DFT results

Formula; Functional; Remark; log10 of the rate constant of the forward reaction in s⁻¹ at 200 °C; log10 of the rate constant of the forward reaction in s⁻¹ at 300 °C; log10 of the rate constant of the forward reaction in s⁻¹ at 400 °C
I-transfer step from adsorbed MoI2 to the Mo(110) surface, MoI2* → MoI* + I*; harmonic transition-state theory on r2SCAN+rVV10//rev-vdW-DF2; "the same calculation in rev-vdW-DF2 missed its lab check on barriers; a bond is so stretched that an adsorbate may be little more than its pieces"; 7.7; 8.4; 9.0